Within PET-OMAD-S (machine-learned potential), tetragonal Cs1 F4 Sc1(100) (I-4m2, tetragonal) (12.2 Å thin film) is found to have a surface energy of -0.11 J/m2. Within DFT (LDA), a Nb atom occupying a Ti lattice site in 1T-TiSe$_{2}$ (P$\bar{3}$m1) (biaxial ε$_{∥}$ = -3.6% on (0001), doping level 1/9) is found to have a density of states within about 0.4 eV of the Fermi level of 0.395 states/eV per atom.